DFT results

transition-state theory on RPBE with PBEsol's prefactor predicts that a single Au adatom on the Ir(110) surface (remark: the same calculation in r2SCAN+rVV10 missed its lab check on barriers) has a k_hop per path along the easiest direction (T = 25 °C) of 570000 s⁻¹, a k_hop per path along the easiest direction (T = 100 °C) of 1.1e+07 s⁻¹, a k_hop per path along the easiest direction (T = 250 °C) of 3.5e+08 s⁻¹ and a k_hop per path along the easiest direction (T = 400 °C) of 2.3e+09 s⁻¹.
DD-PBE0 on HSE06 geometries gives La on Al's site next to interstitial H in α-Al2O3 (R-3c) (charge 0, spin 1/2, about C1 symmetry, nucleus: H with 2 Al at 1.90 to 2.02 Å, 6 O at 1.97 to 2.15 Å and 1 La at 2.82 Å, part of the defect and with the most spin) (remark: this charge is never the stable one) a ¹H isotropic hyperfine coupling constant of 1425 MHz, an electron–nuclear dipolar coupling A_dip of ¹H (A∥ = A_iso + 2A_dip) of 7.23 MHz and a Voronoi spin population of the atom of 0.667 electrons.
GGA-PBEsol gives single-layer HfOI2 with the NbOI2-type structure (with no polar displacement, on its own relaxed lattice) (remark: not checked against measurements; it has no polar well) an energy difference ΔE (this structure minus the polar one) of 0.0 meV per 8-atom cell.
LDA on rescaled PBEsol geometries predicts that the cobalt(20-23) surface (P6_3/mmc, hexagonal) (unreconstructed stepped surface, (10-11) terraces with closely spaced top two planes, edge termination second lowest in PBEsol energy, with 7-fold coordinated Co as its least coordinated atom) (remark: not checked against measurements) has a work function Φ of 5.06 eV. When Co (phase not stated) is measured, the work function is 5 eV (typical literature value).